Calculated properties

Task: estimate the LDA result for a bilayer of GaSe-type GaInSe2 (Se-Ga-In-Se from the bottom) in AbbA BccB stacking (sites lettered from the bottom, anions in capitals) (remark: not checked against measurements).
Answer: interlayer spacing between the facing atomic planes 2.963 Å, electrostatic potential step (vacuum above minus below) -477.7 mV, interlayer shear mode of rigid layers 14.5 cm-1 and interlayer breathing mode of rigid layers 24.8 cm-1

Q: What does optB86b-vdW give for a bilayer of GaSe-type GaInS2 (S-Ga-In-S from the bottom) on HfSe2 in AbC AbbA stacking (sites lettered from the bottom, anions in capitals, strained to a common lattice) (remark: not checked against measurements; sensitive to the choice of valence shells)?
A: The interlayer spacing between the facing atomic planes is 3.008 Å.

Task: estimate the LDA result for an antiparallel bilayer of boron phosphide in Ab Ba stacking (sites lettered from the bottom, anions in capitals) (remark: not checked against measurements).
Answer: interlayer spacing between the facing atomic planes 3.985 Å and interlayer breathing mode of rigid layers 53.4 cm-1

Q: What does r2SCAN+rVV10 give for a parallel bilayer of GeI2 in AbC BcA stacking (sites lettered from the bottom, anions in capitals)?
A: The interlayer spacing between the facing atomic planes is 3.483 Å, the interlayer shear mode of rigid layers is 11.1 cm-1 and the interlayer breathing mode of rigid layers is 24.1 cm-1.

Q: What does optB86b-vdW give for a parallel bilayer of CdI2-type ZnBr2 on SnSe2 in AbC AbC stacking (sites lettered from the bottom, anions in capitals, strained to a common lattice) (remark: not checked against measurements; sensitive to the choice of valence shells)?
A: The interlayer spacing between the facing atomic planes is 3.175 Å.

Q: What does r2SCAN+rVV10 give for α-In₂Se₃-structured bilayer In₂S₃ with cation coordination 4-6-6-4 and site sequence AbBcA BaCcB from bottom to top (under a vertical pressure of 8 GPa, sites lettered from the bottom, anions in capitals) (remark: not checked against measurements; a layer's own planes slip at some shifts, so it may keep its form only by symmetry)?
A: The interlayer spacing between the facing atomic planes is 2.353 Å, the electrostatic potential step (vacuum above minus below) is 8.0 mV, the interlayer shear mode of rigid layers is 33.1 cm-1, the interlayer breathing mode of rigid layers is 55.4 cm-1, the mean electrostatic potential at the upper layer's atoms minus the lower's is 6.0 mV and the electron transfer from the lower layer to the upper is -1.55 ×10¹² cm⁻².